Calculated properties

InMnAu₂ (Fm-3m), in the unit cell of MgMnAu₂; TM; magnetic moment per atom 1.0 μB/atom
BaFeRhO₆ (P312), under 1.5 GPa; vdW-DF-cx (remark: doubtful); magnetic moment per atom 0.1 μB/atom
VSnO₂ (R-3m); DFT (r2SCAN); magnetic moment per atom 0.5 μB/atom
BaCo₂Ge (P6₃/mmc), under 6 GPa; DFT-PBEsol (remark: doubtful); magnetic moment per atom 0.3 μB/atom
Sc₂MnAuC (P4/mmm); HSE03 (remark: not the ground state; doubtful); magnetic moment per atom 0.7 μB/atom
FePt₃B₄ (Pmm2); DFT (r2SCAN); magnetic moment per atom 0.2 μB/atom
MnCl3 (R-3); rev-vdW-DF2; magnetic moment per atom 1.0 μB/atom
CrAg₃S₄ (P-43m); DFT (r2SCAN); magnetic moment per atom 0.1 μB/atom
Ni₃Co₂ (C2/c); hybrid DFT (HSE06); magnetic moment per atom 1.3 μB/atom
B20 chromium monogermanide, biaxially strained by -2% in the (001) plane; DFT-PBEsol; magnetic moment per atom 0.3 μB/atom
C14H20CuF12N2O2 (P2/c); DD-RSH-CAM; magnetic moment per atom 0.0 μB/atom
CeFe₂Mg₃ (P6/mmm), in the unit cell of CeFe₂Al₃; DFT-PBEsol (remark: doubtful); magnetic moment per atom 0.0 μB/atom
MnPt₂Al (Cmmm); rVV10 (remark: not the ground state); magnetic moment per atom 1.0 μB/atom
Pt4Co2PdNi (Amm2); hybrid DFT (HSE06); magnetic moment per atom 1.0 μB/atom
RuNiF₆ (R-3); MS-PBEl; magnetic moment per atom 0.5 μB/atom
Nb₂CrMn₃Ni₆ (C2/m), in the unit cell of Nb₂CrMn₃Ru₆; DFT (r2SCAN); magnetic moment per atom 1.5 μB/atom